Calculated properties

When Ag₄Tl₄S₆TeSe (space group #1) is calculated with DFT (r2SCAN), the formation energy referenced to the C2 phases of Ag₂Tl₂S₃Se and Ag₂Tl₂S₃Te is 1.398 meV atom⁻¹.